{"formula": "polar orthorhombic (Pca21) Hf0.5Zr0.5O2 with S on 1.56% of the anion sites", "case": "stress-free, one quasi-random Hf16Zr16O63S cell", "xc": "LDA", "remark": "not checked against measurements", "lattice constant a [Å]": 5.214, "lattice constant b [Å]": 5.016, "unit-cell dimension along the c axis [Å]": 5.019}
{"formula": "8-formula-unit perovskite SrHfO3 supercell with 1 La_Sr and 1 K_Sr", "case": "unstressed, most stable arrangement identified, Pm space group, pseudo-cubic notation with a ≤ b ≤ c", "xc": "r²SCAN+rVV10", "remark": "not checked against measurements", "a [Å]": 4.073, "lattice parameter b [Å]": 4.073, "length of lattice vector c [Å]": 4.084, "unit-cell volume per formula unit (V/Z) [Å3]": 67.75, "average M–X–M angle between connected octahedra [deg]": 157.9, "largest deviation of α, β or γ from 90° [deg]": 0.3}